First-principles data

- free-standing (1̄11) slab of monoclinic (P21/c) ZrO₂ with 5 cation layers, with 1 × (3 O replaced by 2 N) on each face per 44 Å² cell: r2SCAN+rVV10 (remark: not checked against measurements) mean bond length in cation layer 1 (counted from the surface, mean of both faces) 2.131 Å, mean bond length in cation layer 2 (counted from the surface, mean of both faces) 2.149 Å, mean bond length in cation layer 3 (counted from the surface, mean of both faces) 2.141 Å
- free-standing (111) slab of monoclinic (P21/c) HfO₂ with 5 cation layers, at +1.5% biaxial strain, bare: r2SCAN+rVV10 (remark: not checked against measurements) mean bond length in cation layer 1 (counted from the surface, mean of both faces) 2.105 Å, mean bond length in cation layer 2 (counted from the surface, mean of both faces) 2.131 Å, mean bond length in cation layer 3 (counted from the surface, mean of both faces) 2.132 Å